Computed values

TiSi2 in Cmcm, Li on Si's site, the lowest of the inequivalent sites, rich limits set by the pure elements or spontaneous vacancies, ignoring other compounds by RPBE on r2SCAN geometries (remark: not checked against measurements) => heat of solution of bulk lithium at the Ti-rich limit -0.61 eV, heat of solution of bulk lithium at the Si-rich limit 0.08 eV
amorphous HfO2 surface with OH at an areal density of 6.7 nm⁻², surface O atom (bonded to H, and to Si of the adsorbate; accepting an H bond from O, donating an H bond to O; 0.8 Å below the adsorbate-free surface's top heavy atom) beside reacted SiH2 (turned into H3OSi (with OH from the slab, on O)), coverage 0.84 per nm² by r2SCAN on r2SCAN+rVV10 geometries (remark: one small patch, and a learned potential made the glass; other products may be lower) => ground-state Bader charge of O -1.51 e, O Bader charge (core-hole state, incl. hole charge) -0.87 e